Calculated properties

SnCd₆S₃Se₄ (#160) by PET-OMAD-S (machine-learned potential) => atomic volume 21.7 Å³/atom
ZrSe₂, 2D sheet by DFT-HSE06 => valence band maximum below the vacuum level 6.19 eV
Ti₃S₄SeTe (#156), at 2 GPa by DFT (LDA) => atomic volume 18.3 Å³/atom
GaAlSe₃ (#36), +2% uniaxial strain along [001] by rev-vdW-DF2 => atomic volume 24.0 Å³/atom
La₄CoBi₂ (#139) by DFT-PBEsol => atomic volume 30.9 Å³/atom
Ti₂W₂Co₂NiPt (#65), +1% biaxial strain in the (001) plane by DFT-HSE06 => calculated band gap 0.00 eV
SnSi₇C₂Ge₆ (#160) by PET-OMat-S (machine-learned potential) => atomic volume 19.7 Å³/atom
C2H4N2NiSe4 (P21/c), on the lattice of C2H4N2NiS4 by rVV10 (remark: doubtful) => hole effective mass (harmonic mean over directions) 3.572 m_e
Ba₃SrZn₃H₁₄ (#157) by DFT-r2SCAN => mass per unit volume 4.134 g/cm^3, mean NN distance 1.978 Å, lattice parameter a 7.021 Å, c-axis lattice parameter 6.679 Å, H-site bond distance averaged over the first neighbor shell 2.151 Å
BiTaO₄ (#115) by WC => calculated band gap 1.11 eV; vs measured: BiTaO4 (phase not stated): band gap = 2.7 eV
BaAuSn₃ (#107), -3% biaxial strain in the (001) plane, other dimensions held by DFT-r2SCAN => DOS near EF (about ±0.2 eV) 0.190 states/eV per atom, strain energy Es 22.71 meV/atom, average in-plane stress (σxx + σyy)/2 (tensile > 0) -4.470 GPa
MnRhZn6 (Fm-3m) by DFT-r2SCAN => DOS near EF (about ±0.2 eV) 0.487 states/eV per atom, spin polarisation in the vicinity of the Fermi level -33.40 %, largest local spin magnetic moment μ_spin 3.339 μB
Hg3ZnS2Se2 (Cmm2) by DFT-r2SCAN (remark: doubtful: the gap is so narrow that the bands may be crossed or inverted) => calculated direct band gap 0.114 eV
W2RuPt2Si4 (P3m1) by DFT-PBEsol => lowest zone-center optical phonon frequency (negative if imaginary) 28.47 cm^-1
Hf₂Pt₆C (#225) by DFT (LDA) (remark: doubtful: it includes the strain energy of another functional's geometry) => heat of formation -0.44 eV atom⁻¹
Y₃PdNiCuSi₃ (#174), +2.4% biaxial strain in the (0001) plane by DFT-r2SCAN => atomic volume 18.1 Å³/atom